Computed values

MoVS3Se (#8)
functional: r²SCAN+D3(BJ)+SOC
near-Fermi-level density of states (DOS, window half-width ≈ 0.4 eV): 0.500 states/eV per atom

Mg2AuIn (#123), Cu_Mg, site fraction 1/16
functional: GGA-PBEsol
near-Fermi-level density of states (DOS, window half-width ≈ 0.4 eV): 0.341 states/eV per atom

Mg5In2Ga (#12), V_Mg^{0} (next to 4 Ga and 8 Mg), 32-atom simulation cell
functional: HSE
near-Fermi-level density of states (DOS, window half-width ≈ 0.4 eV): 0.330 states/eV per atom

Y2Pt5Si2 (P4/mmm), Ti substituting for Y (12-fold site), 1 in 8
functional: HSEsol
near-Fermi-level density of states (DOS, window half-width ≈ 0.4 eV): 0.324 states/eV per atom

Ca2CuN2 (#139)
functional: LDA
near-Fermi-level density of states (DOS, window half-width ≈ 0.4 eV): 0.603 states/eV per atom

SrCaN4 (C2), Ba substituting for Ca, 11.1% Ba
functional: optB86b-vdW
near-Fermi-level density of states (DOS, window half-width ≈ 0.4 eV): 0.472 states/eV per atom

RuAl5 (I4/mcm)
functional: LDA
near-Fermi-level density of states (DOS, window half-width ≈ 0.4 eV): 0.460 states/eV per atom

Zr3VN4 (#166), Bi_V, site fraction 1/4
functional: GGA-PBEsol
near-Fermi-level density of states (DOS, window half-width ≈ 0.4 eV): 0.443 states/eV per atom
spin polarisation in the vicinity of the Fermi level: 21.38 %
M_tot per cell: 3.323 Bohr magnetons
highest spin moment of any atom: 1.043 Bohr magnetons

Sr4MnRe3Si4 (#121)
functional: r²SCAN+rVV10
remark: not the ground state
near-Fermi-level density of states (DOS, window half-width ≈ 0.4 eV): 0.545 states/eV per atom
spin polarisation in the vicinity of the Fermi level: 3.60 %
highest spin moment of any atom: 3.628 Bohr magnetons
SrMnSi–SrReSi mixing energy (P4/nmm endmembers as reference): -50.46 meV per atom

MgLa2Sn9 (P4/mmm), Pb substituting for Sn (site 3 of 4), 1 in 18
functional: PBEsol+D3(BJ)
near-Fermi-level density of states (DOS, window half-width ≈ 0.4 eV): 0.519 states/eV per atom

Y4ZnGa3 (Pmm2), neutral Zn vacancy, 32-atom cell
functional: r²SCAN
near-Fermi-level density of states (DOS, window half-width ≈ 0.4 eV): 0.858 states/eV per atom

MoSi2C3 (#186), P_C (next to 3 Mo and 1 Si), site fraction 1/24
functional: HSE
near-Fermi-level density of states (DOS, window half-width ≈ 0.4 eV): 0.221 states/eV per atom

TiBr2I (Ama2)
functional: r²SCAN+D3(BJ)
near-Fermi-level density of states (DOS, window half-width ≈ 0.4 eV): 0.949 states/eV per atom
spin polarisation in the vicinity of the Fermi level: 22.36 %
highest spin moment of any atom: 0.107 Bohr magnetons

Hf4GePN2 (#187), He_i^{0}, 32-atom simulation cell
functional: LDA
near-Fermi-level density of states (DOS, window half-width ≈ 0.4 eV): 0.325 states/eV per atom

La2Pd4Al3Si (#115), V_Pd^{0} (site 1 of 3), 30-atom simulation cell
functional: HISS
near-Fermi-level density of states (DOS, window half-width ≈ 0.4 eV): 0.441 states/eV per atom

PrRu2P2 (#139)
functional: HSE
remark: doubtful: the cell isn't fully relaxed
near-Fermi-level density of states (DOS, window half-width ≈ 0.4 eV): 0.281 states/eV per atom
spin polarisation in the vicinity of the Fermi level: 1.72 %
highest spin moment of any atom: 2.022 Bohr magnetons

SrNi2Zn3 (#191), Mn_Ni, site fraction 1/12
functional: r²SCAN
near-Fermi-level density of states (DOS, window half-width ≈ 0.4 eV): 0.501 states/eV per atom
spin polarisation in the vicinity of the Fermi level: -6.02 %
M_tot per cell: 3.29 Bohr magnetons
highest spin moment of any atom: 3.906 Bohr magnetons

ZrTaSe2Te2 (#12)
functional: rVV10
near-Fermi-level density of states (DOS, window half-width ≈ 0.4 eV): 0.433 states/eV per atom

H-phase Ti2AlC, Cl_C, site fraction 1/8
functional: r²SCAN
near-Fermi-level density of states (DOS, window half-width ≈ 0.4 eV): 0.431 states/eV per atom

δ-FeAl3Si2 (#60), Zn_Fe, 25% Zn doping
functional: HSE
near-Fermi-level density of states (DOS, window half-width ≈ 0.4 eV): 0.213 states/eV per atom

InGa5N5As (#8), Zn_Ga (site 2 of 5), site fraction 1/15
functional: GGA-PBEsol
near-Fermi-level density of states (DOS, window half-width ≈ 0.4 eV): 0.032 states/eV per atom

ScZnGa5 (#123), Ga_i^{0}, 28-atom simulation cell
functional: GGA-PBEsol
near-Fermi-level density of states (DOS, window half-width ≈ 0.4 eV): 0.366 states/eV per atom

Mg6RhIn2 (#157)
functional: r²SCAN
remark: doubtful
near-Fermi-level density of states (DOS, window half-width ≈ 0.4 eV): 0.353 states/eV per atom

Fe14CoPt (#221)
functional: GAM
near-Fermi-level density of states (DOS, window half-width ≈ 0.4 eV): 0.700 states/eV per atom
spin polarisation in the vicinity of the Fermi level: -62.08 %
highest spin moment of any atom: 2.786 Bohr magnetons

ZrInSeS (#160)
functional: HSE12
near-Fermi-level density of states (DOS, window half-width ≈ 0.4 eV): 0.361 states/eV per atom

TaAu4 (#12), Cd_Au (site 2 of 2), site fraction 1/24
functional: GGA-PBEsol
near-Fermi-level density of states (DOS, window half-width ≈ 0.4 eV): 0.651 states/eV per atom

Co8LiZn3Ge4 (#139)
functional: GGA-PBEsol
near-Fermi-level density of states (DOS, window half-width ≈ 0.4 eV): 0.542 states/eV per atom
Hill-averaged shear modulus G_H: 79.35 GPa
polycrystalline Young's modulus (Hill): 207.1 GPa
largest normal-mode wavenumber at the simulation cell's Brillouin-zone center: 459.4 cm^-1
Co2ZnGe–Co2LiGe mixing energy (P4/mmm endmembers as reference): -29.75 meV per atom
Poisson's ratio (Hill): 0.305

SrAuP (#187), Ba_Sr (site 1 of 2), site fraction 1/12
functional: r²SCAN+SOC
near-Fermi-level density of states (DOS, window half-width ≈ 0.4 eV): 0.160 states/eV per atom

Ti2MoPd (#123), W_Mo, site fraction 1/8
functional: vdW-DF2
near-Fermi-level density of states (DOS, window half-width ≈ 0.4 eV): 0.768 states/eV per atom

MgCd3Ge2 (Pn-3m)
functional: SCAN
near-Fermi-level density of states (DOS, window half-width ≈ 0.4 eV): 0.196 states/eV per atom

Y2PtAl (#123), Pt_Al^{0}, 32-atom simulation cell
functional: SCAN+rVV10
near-Fermi-level density of states (DOS, window half-width ≈ 0.4 eV): 0.442 states/eV per atom

ordered ScSe0.75S0.25 (#65)
functional: LDA
near-Fermi-level density of states (DOS, window half-width ≈ 0.4 eV): 0.523 states/eV per atom